ScTi2P (space group Cmcm) by r²SCAN => mean interband ε2 from 800 to 2500 nm 33
Ba2Zn5Ge (space group Cmcm) by r²SCAN => volume 24 Å³ per atom
Cu5SnO4(BO3)2 (space group P2_1/c) by r²SCAN => electron density of states mass 1.2 m_e, effective density of conduction states at 300 K 3.3e+19 per cm³, distance to the next conduction band of its spin 0.03 eV, distance to the conduction bottom of the other spin 0.16 eV, hole mass 4.7 m_e, hole density of states mass 3.5 m_e
Ba2Sn3S8 (space group C2/m) by r2SCAN+rVV10 => volume 27 Å³ per atom
RbK4I5 (space group I4/mmm) by HSE06 => calculated band gap 5.0 eV
SrCu3O4 (space group Cmmm) by HSE06 => calculated least direct gap 3.36 eV
Ag2Zn2Cl7 (space group C2/m) by r2SCAN+rVV10 => electron density of states mass 3.1 m_e, effective density of conduction states at 300 K 1.4e+20 per cm³, distance to the next conduction band of its spin 3.71 eV, hole mass 3.9 m_e, hole density of states mass 6.7 m_e, effective density of valence states at 300 K 4.4e+20 per cm³
Ba2Cu3Zn (space group Fmmm) by r²SCAN => unscreened plasma energy of free electrons 4.13 eV, least unscreened plasma energy over polarisations 3.31 eV, lowest plasmon 6.50 eV, plasmonic quality −ε1/ε2 at 633 nm 0.68, sunlight absorbed by an opaque piece 39 %, daylight through a 10 nm film 39 %
EuNbO4 (space group C2/c) by r²SCAN => bulk over shear modulus 2.30, longitudinal sound speed 5.67 km/s, transverse sound speed 2.97 km/s, mean sound speed 3.33 km/s, Debye temperature 424 K, minimum lattice thermal conductivity 1.2 W/(m K)
LiYMo2O8 (space group P-1) by r2SCAN shifted to the HSE06 gap => refractive index at 589 nm (at 28° from b) 2.10, refractive index at 589 nm (at 37° from a) 2.12, refractive index at 589 nm (at 45° from c) 2.12
Li2AgSbSe4 (space group I-4) by r2SCAN+rVV10 => calculated least direct gap with spin-orbit coupling 1.09 eV
La2Bi4O9 (space group C2) by r²SCAN => bulk over shear modulus 2.59, longitudinal sound speed 3.80 km/s, transverse sound speed 1.92 km/s, mean sound speed 2.15 km/s, Debye temperature 250 K, minimum lattice thermal conductivity 0.65 W/(m K)